1. acetylacetone (enol) adsorbed on amorphous Al2O3 with 7.2 OH per nm², intact molecule, surface coverage 0.90 nm^-2: r²SCAN+rVV10 (remark: one small patch, and a learned potential made the glass; the surface is metastable, as it has a lower form) shortest bond from adsorbate O to surface Al 1.96 Å, shortest hydrogen bond (O-H···O, from the surface's H to the acceptor) 1.97 Å